{"formula": "theta-aluminum(III) oxide", "case": "Mg_Al–v_O pair, charge state 0, S = 1/2, at the O site coordinated by 3 Al (mean bond length 1.83 Å) and the Al site coordinated by 6 O (mean bond length 1.93 Å), approximately C1 symmetry", "xc": "r²SCAN on HSE06 geometries", "remark": "this charge is never the stable one", "net spin on all the Al atoms [electrons]": 0.59, "net spin on all the Mg atoms [electrons]": 0.11, "net spin on all the O atoms [electrons]": 0.30}
{"formula": "wurtzite aluminium nitride", "case": "Zr_Al–v_N pair, charge state -1, total spin 1/2, point group approx. Cs", "xc": "PBEsol on HSE06 geometries", "net spin on all the Al atoms [electrons]": 0.42, "net spin on all the N atoms [electrons]": 0.25, "net spin on all the Zr atoms [electrons]": 0.33}